Crystal; Symmetry; System; lab value; Theory; Result
ordered Ba₀.₅Ca₀.₅F (101̄0) surface; R3̄m, #166; 6.3-Å-thick slab; -; HSEsol; calculated bandgap energy 0.00 eV
CdAl4AsP3S; Pm; -; -; r2SCAN; "mass per unit volume 3.211 g/cc; avg. NN distance rNN 2.375 Å; a 6.806 Å; b 3.932 Å; lattice constant c 16.40 Å; conventional-cell β 97.93 deg"
Ag₃AsS₄ (silver thioarsenate); I4̄2m, #121; bismuth on the sulfur site (BiS), 1-in-32 replacement; -; DSH; "calculated maximum bandgap in the neighbourhood of the Fermi energy 1.148 eV; calculated occupied-unoccupied gap 1.148 eV; total magnetic moment per cell 1 μ_B; highest spin moment of any atom 0.346 μ_B"
Ag₂Au₂La; I4/mmm, #139; -; -; PBEsol; "single-crystal elastic constant C33 152.5 GPa; single-crystal elastic constant C44 32.73 GPa; Poisson's ratio from the Hill-averaged bulk and shear moduli 0.379"
AgYSe₂; P3̄m1, #164; -; -; MACE-MPA-0+D3(BJ) (machine-learned potential); lowest Γ-point phonon frequency excluding acoustic modes (imaginary reported as negative) 54.32 cm-1
Hf2Pt9Zn; P4/mmm; Cu substituting for Pt (site 2 of 4), 1 in 18; -; r²SCAN+SOC; average DOS within approximately ±0.4 eV of the Fermi level 0.413 states/eV per atom
NiRhCa₂Ge₂; P4̄m2, #115; iron on the rhodium site (FeRh), 1-in-4 replacement; -; HSE03; "average DOS within approximately ±0.4 eV of the Fermi level 0.435 states/eV per atom; DOS spin polarization near EF 9.14 %; total magnetic moment per cell 5.779 μ_B; highest spin moment of any atom 2.899 μ_B"
CdAs₂ (cadmium diarsenide); I4₁22, #98; -; a = 7.95, c = 4.68 Å (tetragonal); r2SCAN; "a 8.050 Å; lattice constant c 4.708 Å"